Computed values

We ran r²SCAN on geikielite (magnesium metatitanate) and found that its C33 is 283.1 GPa and its C44 is 85.75 GPa.